| Crystal | System | Theory | Remark | Result |
|---|---|---|---|---|
| amorphous indium-gallium oxide (1:5 In:Ga) | O atom (bonded to 3 Ga at 1.80 to 2.04 Å), defect-free, melt-quenched sample 7 | LAK on r2SCAN geometries | such values missed their lab check; a learned potential made the glass | quadrupole coupling C_Q of ¹⁷O 5.35 MHz |
| amorphous gallium-zinc oxide (1:5 Ga:Zn) | O atom (bonded to 4 Zn; 2.61 Å from the defect) at interstitial H (charge -1; as H on metal; nearest metals Zn at 1.6 Å, Zn at 1.8 Å, Zn at 3.1 Å, Zn at 3.2 Å and Ga at 3.3 Å) | LAK on r2SCAN geometries | such values missed their lab check; a learned potential made the glass; usually not the lowest form at this charge | quadrupole coupling C_Q of ¹⁷O -1.82 MHz |
| Ga2O3 with an amorphous structure | O atom (bonded to 3 Ga; 3.43 Å from the defect) at an O vacancy with one H 2.6 Å away (charge -1; as H on metal; the missing O was bonded to 4 Ga; the metals nearest to the vacant site are Ga at 1.5 Å, Ga at 1.8 Å, Ga at 2.3 Å, Ga at 2.3 Å and Ga at 3.3 Å) | HSE06 on r2SCAN geometries | such values missed their lab check; a learned potential made the glass; metals trap two of the electrons | quadrupole coupling C_Q of ¹⁷O 5.88 MHz |
| amorphous In-Ga-Zn-O (In:Ga:Zn = 1:4:1) | O atom (bonded to 3 Ga and 1 Zn; to 2 Ga and 1 Zn without the defect; 3.65 Å from the defect) at an O vacancy holding two H (charge +2; as one H on metal and a hydroxyl; the missing O was bonded to 3 Ga; nearest metals Ga at 1.5 Å, Zn at 2.9 Å, Ga at 3.0 Å, Ga at 3.0 Å and Ga at 3.0 Å) | r²SCAN | such values missed their lab check; a learned potential made the glass; includes a lasting rearrangement of the glass | quadrupole coupling C_Q of ¹⁷O 3.95 MHz; field-gradient asymmetry η 0.38 |
| amorphous Ga-Zn oxide (Ga:Zn = 1:1) | O atom (bonded to 2 Ga and 1 Zn; 3.68 Å from the defect) at an O vacancy (charge 0; the missing O was bonded to 2 Ga and 1 Zn; nearest metals Ga at 1.7 Å, Zn at 1.9 Å, Ga at 2.9 Å, Ga at 3.0 Å and Ga at 3.6 Å) | r²SCAN | such values missed their lab check; a learned potential made the glass; includes a lasting rearrangement of the glass | quadrupole coupling C_Q of ¹⁷O 5.83 MHz; field-gradient asymmetry η 0.18 |
| amorphous In-Ga-Zn-O (In:Ga:Zn = 2:1:3) | O atom (bonded to 1 In, 1 Ga and 2 Zn; to 1 In, 1 Ga and 1 Zn without the defect; 2.58 Å from the defect) at interstitial H (charge -1; as a hydroxyl; nearest metals Zn at 2.4 Å, Ga at 2.5 Å, Ga at 2.5 Å, Ga at 2.6 Å and Zn at 3.3 Å) | HSE06 on r2SCAN geometries | such values missed their lab check; a learned potential made the glass; metals trap two of the electrons, and in HSE06 such forms are almost never as stable as charge +1; includes a lasting rearrangement of the glass | quadrupole coupling C_Q of ¹⁷O 4.67 MHz |
| amorphous gallium-zinc oxide (2:1 Ga:Zn) | O atom (bonded to 2 Ga and 1 Zn at 1.83 to 1.97 Å) (the higher in coupling of 2 such), defect-free, melt-quenched sample 4 | LAK on r2SCAN geometries | such values missed their lab check; a learned potential made the glass | quadrupole coupling C_Q of ¹⁷O 5.44 MHz |
| amorphous In-Ga-Zn oxide (In:Ga:Zn = 2:3:1) | O atom (bonded to 1 In and 2 Ga at 1.84 to 2.21 Å), defect-free, quenched sample 7 | LAK on r2SCAN geometries | such values missed their lab check; a learned potential made the glass | quadrupole coupling C_Q of ¹⁷O -2.70 MHz |
| amorphous indium-gallium oxide (3:1 In:Ga) | O atom (neighbours Ga at 1.85 Å (which has 5 O), In at 2.05 Å (5 O), In at 2.12 Å (5 O); 2.39 Å from the defect) at an O vacancy (charge +2; the missing O was bonded to 3 In and 1 Ga; nearest metals In at 2.2 Å, Ga at 2.2 Å, In at 2.3 Å, In at 2.5 Å and In at 3.3 Å) | HSE06 on r2SCAN geometries | such values missed their lab check; a learned potential made the glass; the structure isn't a minimum in HSE06 | quadrupole coupling C_Q of ¹⁷O 4.59 MHz; field-gradient asymmetry η 0.20 |
| amorphous indium-zinc oxide (1:3 In:Zn) | O atom (bonded to 4 In; 3.89 Å from the defect) at interstitial H (charge +1; as a hydroxyl; nearest metals Zn at 2.3 Å, Zn at 2.4 Å, In at 2.7 Å, Zn at 2.9 Å and Zn at 3.2 Å) | LAK on r2SCAN geometries | such values missed their lab check; a learned potential made the glass; includes a lasting rearrangement of the glass | quadrupole coupling C_Q of ¹⁷O 2.10 MHz |
| amorphous Ga-Zn oxide (Ga:Zn = 5:1) | O atom (bonded to 3 Ga at 1.86 to 1.94 Å), defect-free, quenched sample 3 | r2SCAN with semicore states | such values missed their lab check; a learned potential made the glass; the sign means little, as η is near 1 | quadrupole coupling C_Q of ¹⁷O -5.13 MHz |
| amorphous In-Ga oxide (In:Ga = 2:1) | O atom (bonded to 2 In and 2 Ga; 3.91 Å from the defect) at an O vacancy (charge +2; the missing O was bonded to 4 In; nearest metals In at 2.3 Å, In at 2.3 Å, In at 2.5 Å, In at 2.7 Å and Ga at 3.8 Å) | LAK on r2SCAN geometries | such values missed their lab check; a learned potential made the glass | quadrupole coupling C_Q of ¹⁷O -3.23 MHz |
| amorphous indium-gallium oxide (1:1 In:Ga) | O atom (bonded to 1 In and 2 Ga at 1.84 to 2.18 Å) (the lower in coupling of 2 such), defect-free, melt-quenched sample 7 | LAK on r2SCAN geometries | such values missed their lab check; a learned potential made the glass | quadrupole coupling C_Q of ¹⁷O 4.39 MHz |
| amorphous In-Ga-Zn-O (In:Ga:Zn = 1:3:2) | O atom (bonded to 1 In and 2 Ga; 2.83 Å from the defect) at an O vacancy (charge +2; the missing O was bonded to 3 Ga and 1 Zn; nearest metals Ga at 2.1 Å, Ga at 2.3 Å, Ga at 2.3 Å, Zn at 2.4 Å and Ga at 3.0 Å) | r²SCAN | such values missed their lab check; a learned potential made the glass | quadrupole coupling C_Q of ¹⁷O 5.54 MHz; field-gradient asymmetry η 0.23 |
| amorphous In-Ga-Zn-O (In:Ga:Zn = 4:1:1) | O atom (bonded to 3 In and 1 Zn; 2.39 Å from the defect) at two interstitial H from a split H2 (charge 0; as one H on metal and a hydroxyl; the metals nearest to either H are In at 1.8 Å, In at 2.6 Å, In at 2.6 Å, In at 2.6 Å and In at 2.7 Å) | HSE06 on r2SCAN geometries | such values missed their lab check; a learned potential made the glass | quadrupole coupling C_Q of ¹⁷O 4.24 MHz |
| amorphous indium-zinc oxide (2:1 In:Zn) | O atom (bonded to 3 In and 1 Zn; 3.51 Å from the defect) at interstitial H (charge -1; as a hydroxyl; nearest metals In at 2.4 Å, In at 2.5 Å, Zn at 2.6 Å, In at 2.7 Å and In at 2.8 Å) | HSE06 on r2SCAN geometries | such values missed their lab check; a learned potential made the glass; it may ionize in a larger cell; metals trap two of the electrons, and in HSE06 such forms are almost never as stable as charge +1; includes a lasting rearrangement of the glass | quadrupole coupling C_Q of ¹⁷O 1.45 MHz |
| amorphous gallium-zinc oxide (1:2 Ga:Zn) | O atom (bonded to 1 Ga and 3 Zn; 3.41 Å from the defect) at an O vacancy (charge 0; the missing O was bonded to 2 Ga and 1 Zn; nearest metals Zn at 1.5 Å, Ga at 1.9 Å, Ga at 2.4 Å, Ga at 2.9 Å and Zn at 3.2 Å) | HSE06 on r2SCAN geometries | such values missed their lab check; a learned potential made the glass; includes a lasting rearrangement of the glass | quadrupole coupling C_Q of ¹⁷O 3.69 MHz |
| amorphous In-Ga-Zn-O (In:Ga:Zn = 2:1:2) | O atom (bonded to 1 In, 1 Ga and 1 Zn at 1.93 to 2.10 Å), defect-free, melt-quenched sample 7 | LAK on r2SCAN geometries | such values missed their lab check; a learned potential made the glass | quadrupole coupling C_Q of ¹⁷O 2.91 MHz |
| amorphous In-Ga-Zn oxide (In:Ga:Zn = 5:1:6) | O atom (bonded to 1 In, 1 Ga and 2 Zn; 2.79 Å from the defect) at an O vacancy with one H 2.7 Å away (charge -1; as H on metal; the missing O was bonded to 1 In and 3 Zn; the metals nearest to the vacant site are Zn at 1.6 Å, Zn at 1.8 Å, In at 2.0 Å, Zn at 2.2 Å and Zn at 3.1 Å) | HSE06 on r2SCAN geometries | such values missed their lab check; a learned potential made the glass; it may ionize in a larger cell; metals trap two of the electrons, and in HSE06 such forms are almost never as stable as charge +1 | quadrupole coupling C_Q of ¹⁷O 2.35 MHz |
| amorphous indium-gallium oxide (1:2 In:Ga) | O atom (bonded to 1 In and 2 Ga at 1.97 to 2.12 Å), defect-free, melt-quenched sample 4 | LAK on r2SCAN geometries | such values missed their lab check; a learned potential made the glass | quadrupole coupling C_Q of ¹⁷O 4.81 MHz |
| amorphous In-Ga-Zn-O (In:Ga:Zn = 3:2:1) | O atom (bonded to 1 In and 2 Ga; to 2 In and 2 Ga without the defect; 2.54 Å from the defect) at an O vacancy (charge +2; the missing O was bonded to 1 In, 1 Ga and 2 Zn; nearest metals In at 2.2 Å, Zn at 2.3 Å, Ga at 2.5 Å, Zn at 2.6 Å and In at 3.6 Å) | HSE06 on r2SCAN geometries | such values missed their lab check; a learned potential made the glass; includes a lasting rearrangement of the glass | quadrupole coupling C_Q of ¹⁷O 6.34 MHz |
| amorphous In-Ga-Zn-O (In:Ga:Zn = 1:3:6) | O atom (neighbours Zn at 1.95 Å (which has 4 O), Zn at 1.97 Å (4 O), In at 2.14 Å (5 O), In at 2.28 Å (4 O); 3.15 Å from the defect) at an O vacancy (charge 0; the missing O was bonded to 3 In and 1 Zn; nearest metals In at 2.0 Å, Zn at 2.4 Å, In at 2.5 Å, In at 2.5 Å and In at 3.0 Å) | HSE06 on r2SCAN geometries | such values missed their lab check; a learned potential made the glass; it may ionize in a larger cell | quadrupole coupling C_Q of ¹⁷O 2.26 MHz; field-gradient asymmetry η 0.29 |
| amorphous In-Zn oxide (In:Zn = 1:2) | O atom (bonded to 1 In and 2 Zn; 2.64 Å from the defect) at an O vacancy with two H 4.3 Å away (charge 0; as two H on metals; the missing O was bonded to 4 In; the metals nearest to the vacant site are In at 2.2 Å, In at 2.7 Å, In at 2.7 Å, In at 2.9 Å and Zn at 3.0 Å) | LAK on r2SCAN geometries | such values missed their lab check; a learned potential made the glass; includes a lasting rearrangement of the glass | quadrupole coupling C_Q of ¹⁷O 3.81 MHz |
| amorphous In-Ga-Zn-O (In:Ga:Zn = 3:1:1) | O atom (bonded to 2 In and 1 Ga; 3.01 Å from the defect) at an O vacancy holding one H (charge +1; as H on metal; the missing O was bonded to 2 In and 2 Zn; nearest metals Zn at 1.9 Å, Zn at 1.9 Å, In at 2.1 Å, In at 2.5 Å and Zn at 3.7 Å) | HSE06 on r2SCAN geometries | such values missed their lab check; a learned potential made the glass | quadrupole coupling C_Q of ¹⁷O 5.24 MHz |
| amorphous indium-zinc oxide (5:1 In:Zn) | O atom (bonded to 4 In; 3.23 Å from the defect) at an O vacancy holding one H (charge -1; as H on metal; the missing O was bonded to 3 In; nearest metals In at 1.9 Å, In at 2.0 Å, In at 3.4 Å, In at 3.5 Å and Zn at 3.5 Å) | r²SCAN | such values missed their lab check; a learned potential made the glass; it may ionize in a larger cell; metals trap two of the electrons, and in HSE06 such forms are almost never as stable as charge +1 | quadrupole coupling C_Q of ¹⁷O 2.78 MHz; field-gradient asymmetry η 0.53 |
| amorphous indium-zinc oxide (1:5 In:Zn) | O atom (bonded to 1 In and 3 Zn; 3.75 Å from the defect) at an O vacancy holding one H (charge +1; as H on metal; the missing O was bonded to 1 In and 3 Zn; nearest metals Zn at 2.0 Å, Zn at 2.2 Å, In at 2.6 Å, Zn at 2.7 Å and Zn at 3.2 Å) | HSE06 on r2SCAN geometries | such values missed their lab check; a learned potential made the glass | quadrupole coupling C_Q of ¹⁷O -2.80 MHz |
| amorphous In-Ga-Zn-O (In:Ga:Zn = 1:1:4) | O atom (bonded to 4 Zn; 3.89 Å from the defect) at interstitial H (charge -1; as H on metal; nearest metals Zn at 1.8 Å, Ga at 1.8 Å, Zn at 2.2 Å, Zn at 2.5 Å and Zn at 2.7 Å) | LAK on r2SCAN geometries | such values missed their lab check; a learned potential made the glass; usually not the lowest form at this charge | quadrupole coupling C_Q of ¹⁷O 2.33 MHz |
| amorphous In2O3 | O atom (bonded to 3 In; 3.58 Å from the defect) at an O vacancy (charge 0; the missing O was bonded to 4 In; nearest metals In at 1.8 Å, In at 1.9 Å, In at 2.2 Å, In at 2.9 Å and In at 3.5 Å) | r²SCAN | such values missed their lab check; a learned potential made the glass; it may ionize in a larger cell | quadrupole coupling C_Q of ¹⁷O 5.15 MHz; field-gradient asymmetry η 0.28 |